* SnO (tin oxide) (Pmn2₁), -1% [001] uniaxial strain: revPBE+D3(BJ) (remark: doubtful: it relaxed to a cell whose proportions differ from the given one's by over 8%) calculated bandgap 1.2 eV [experimental value: unstrained SnO (P4/nmm): band gap 0.7 eV (indirect, optical absorption)]
* YScTa₂O₈ (yttrium scandium tantalum oxide) (P2), (001) in-plane biaxial strain of +1.6%: HSEsol calculated min. direct gap 5.720 eV
* ordered Si₀.₅Ge₀.₂₅Sn₀.₂₅ (Pmm2), (001) in-plane biaxial strain of +3%: r²SCAN V/N 25 Å³/atom
* ordered SnS₁.₅Se₀.₅, sheet, uniaxial strain of +3% parallel to the shortest primitive vector: HSE calculated min. direct gap 1.808 eV
* ordered Hg₀.₅Zn₀.₅S (P3m1): GGA-PBEsol harmonic mean of the directional hole effective masses 0.171 m_e, Voigt–Reuss–Hill shear modulus 22.31 GPa, aggregate Young's modulus Y (VRH) 60.19 GPa, elastic stiffness c11 91.12 GPa, elastic stiffness c12 50.81 GPa
* Mn₃Co₆Zn₂Sb (manganese cobalt zinc antimonide) (P3̄m1): PET-OMat-S (machine-learned potential) min. optical phonon freq. at Γ (imag. as negative) 90.09 cm-1
* TaNbP2 (R-3m): optB86b-vdW (remark: doubtful) ⟨v_F⟩ 5.761 10⁵ m/s
* intermetallic Hf₂RuNi (P4/mmm), (001) in-plane biaxial strain of +1%: GGA-PBE electronic DOS in a window of about ±0.2 eV centered on the Fermi energy 0.698 states/eV per atom, mean in-plane normal stress in the tension-positive convention 2.666 GPa
* MnAuNiGe (manganese gold nickel germanide) (F4̄3m): GGA-PBE electronic DOS in a window of about ±0.2 eV centered on the Fermi energy 0.569 states/eV per atom, ⟨v_F⟩ 4.869 10⁵ m/s, spin polarization near the Fermi level -13.97 %, largest single-site spin moment (m_max) 3.689 Bohr magnetons
* Sr₂HfZrO₆ (strontium hafnium zirconium oxide) (P4/mbm), (001) in-plane biaxial strain of +1.2%: PET-OMAD-S (machine-learned potential) V/N 14 Å³/atom
* BaSrHf₂O₆ (barium strontium hafnium oxide) (P4/mmm): AM05 V/N 14 Å³/atom
* AgCl (silver chloride) (P6₃mc): MACE-MPA-0+D3(BJ) (machine-learned potential) Voigt–Reuss–Hill shear modulus 0.49 GPa, aggregate Young's modulus Y (VRH) 1.46 GPa, elastic stiffness c11 35.81 GPa, elastic stiffness c12 35.13 GPa, elastic stiffness c13 35.35 GPa, elastic stiffness c33 39.48 GPa [experimental value: AgCl (Fm-3m): Young's modulus 19.99 GPa (single crystal); AgCl (rock salt, Fm-3m): shear modulus 7.94 GPa (295 K, Hill average of single-crystal elastic constants, ultrasonic pulse)]